Zr2IrPtSi2 (100) (Pmn21, #31), d_slab = 3.9 Å
functional: r2SCAN+rVV10+SOC
γ_surf: 2.57 J m-2

Ca3N2 (R-3c)
functional: PBEsol+D3(BJ)
remark: doubtful: it includes the strain energy of another functional's geometry
E_form: -1.02 eV atom⁻¹
experimental value: Ca3N2 (Ia-3): formation enthalpy = -436.4 kJ/mol (298 K)

Ti3Co2Al3 (P-62m, #189)
functional: DFT-r2SCAN
lattice parameter a: 6.735 angstrom
c lattice constant: 2.948 angstrom

V8Al (C2/m, #12)
functional: DFT-r2SCAN
density of states N(E) averaged over approximately E_F ± 0.4 eV: 1.260 states/eV per atom